Computed values

the Ruddlesden–Popper (RP) compound Sr$_{2}$ZrO$_{4}$ (stress-free, space group P42/ncm, the ideal Ruddlesden-Popper cell's axes a ≤ b) was studied in r2SCAN+rVV10, where its lattice constant a equals 4.140 Å, its lattice constant b equals 4.140 Å, its lattice constant c equals 12.509 Å and its volume per formula unit equals 107.20 Å³.